Simulation summary

[ωB97M-V//r2SCAN+rVV10] α-cristobalite SiO2(101) with a surface OCH3 density of 4.9 nm⁻², reaction C-H* + RuO4 → C-(RuO4·H)*, 1.63 nm² supercell (remark: not checked against measurements): reaction energy (from the separated reactants to the adsorbed products, with the surface annealed) = -2.93 eV
[r2SCAN+rVV10] clean TiN (100) facet, hydridodimethylaluminium adsorbed on a full inhibitor layer of aniline (bound by aniline → C6H6N* + ½ H2; 4.5 per nm²), 1.78 nm² supercell (remark: not checked against measurements): molecular adsorption energy (negative if bound) = -0.59 eV
[r2SCAN+rVV10] Si0.5Ge0.5(100) with OH on the Si end and H on the Ge end of each dimer, placed on alternate sides of the row, bis(ethylcyclopentadienyl)ruthenium adsorbed, 1.22 nm² supercell (remark: one random arrangement of the alloy): change in the cell's dipole moment on adsorption (positive if its positive end points outward) = 0.31 e Å, zero-point correction to the adsorption energy = 0.03 eV, harmonic entropy of adsorption (250 °C, 1 bar) = -183 J/(mol K)
[r2SCAN+rVV10] pristine W(110), trichloro(cyclopentadienyl)hafnium adsorbed on a full inhibitor layer of aniline (bound by aniline → C6H6N* + ½ H2; 2.7 per nm²), 1.48 nm² supercell: shortest distance from the molecule's H to an inhibitor's C = 2.40 Å, height of the precursor's Hf above the undisturbed layer's top heavy atom = 1.3 Å, net Bader charge of the adsorbed molecule = -0.01 e
[r2SCAN+rVV10] a-HfO2 with a surface OH coverage of 6.7 per nm², reaction SiMe3(NHSiMe3) → SiMe3* + NHSiMe3* (with one of the surface's OH pulled off it and onto the Si, so that the unit has no bond to the surface; SiMe3(NHSiMe3) = hexamethyldisilazane), 1.19 nm² supercell (remark: this method missed its lab check on barriers; one patch of a glass that a learned potential made): activation barrier (from the adsorbed state) = 1.21 eV, transition-state energy (relative to the separated reactants) = 0.10 eV
[r2SCAN+rVV10] β-Si3N4(0001) with 6.0 OH and 6.0 NH per nm², carrying the product of O-H* + Mo(NMe2)4 → O-Mo(NMe2)3* + HNMe2, reaction Mo(NMe2)3* + H2 → MoH(NMe2)2* + HNMe2, 1.50 nm² supercell (remark: the precursor's own reaction is doubtful; the slab has a lower form): length of the new Mo-H bond in the product = 1.72 Å
[optB88-vdW//r2SCAN+rVV10] bare Ru(0001), reaction imidazole → N2C3H3* + H* (by N-H scission), 1.01 nm² cell (remark: r2SCAN+rVV10 missed its lab check on barriers): activation barrier (from the adsorbed state) = 0.77 eV, transition-state energy (relative to the separated reactants) = -0.79 eV
[ωB97M-V//r2SCAN+rVV10] (110)-oriented silicon terminated with one hydrogen per topmost surface atom, reaction Mo(CO)6 → Mo(CO)5* + CO, 1.25 nm² supercell (remark: not checked against measurements): reaction energy (from the separated reactants to the adsorbed products) = 0.25 eV, reaction energy (from the separated reactants to the separated products) = 0.36 eV, desorption energy of the gaseous product = 0.11 eV